DFT results

orthorhombic LuYAl₂O₆ (Pmn2₁, no. 31) by DFT (r2SCAN) → volumetric mass density 6.82 g cm⁻³, energy above the lowest-energy combination of other phases 8 meV/atom, E_coh 6.87 eV/atom
TlCl (Cmcm) by r2SCAN+rVV10 → formation energy per atom -1.2 eV/atom; vs experimental value: TlCl (CsCl type, Pm-3m): formation enthalpy -204 kJ/mol, or -1.06 eV/atom
hexagonal YCo₃B₂ (P6/mmm, no. 191), without spin polarization by DFT (r2SCAN) → formation energy per atom -0.4 eV/atom
hexagonal Fe₂GaTe (P6̄2m, no. 189) by DFT (r2SCAN) → modulus of rigidity (G) 15 GPa, modulus of elasticity 40 GPa
monoclinic Ta₃Cd (C2/m, no. 12), (001) surface by DFT (r2SCAN) → surface energy γ 0.8 J/m2
Th3As5S (C2/m) by DFT (r2SCAN) → modulus of elasticity 136 GPa
Sc2O3 (Pbcn) by DFT (r2SCAN) → formation energy per atom -3.8 eV/atom; vs experimental value: Sc2O3 (Ia-3): formation enthalpy -3.959 eV/atom (298 K)
tetragonal Y₄Bi₃As (P4/nmm, no. 129) by DFT (r2SCAN) → volumetric mass density 7.35 g cm⁻³, E_coh 4.54 eV/atom, total density of states (TDOS) at EF 0.122 per eV per atom
monoclinic PdAlF₇ (P2₁/c, no. 14) by hybrid DFT (HSE06) → theoretical electronic band gap 2.6 eV
hexagonal Cs₃GdLu₂O₆ (P6₃/mcm, no. 193) by DFT (r2SCAN) → incompressibility 89 GPa
trigonal Sb₂Te₃ (P3̄c1, no. 165), (0001) surface by r2SCAN+D4 → surface energy γ 0.1 J/m2
tetragonal SrCaO₂ (P4/mmm, no. 123) by r2SCAN0 → theoretical electronic band gap 6.0 eV
rhombohedral TlScS₂ (R3̄m, no. 166), (0001) surface by DFT (r2SCAN) (remark: may be polar) → surface energy γ 0.8 J/m2
triclinic Mg₁₆Sb₈N₂₃F (P1, no. 1) by DFT (r2SCAN) → incompressibility 119 GPa
Zr4ON3 (Pm-3m), (100) surface, slab: large by RPBE → Ead of H using RPBE -0.28 eV
tetragonal Cs₃W₂Si₂N₈ (P4̄m2, no. 115) by DFT (r2SCAN) (remark: the magnetic order is undecided) → total magnetic moment per atom 0.1 μ_B/atom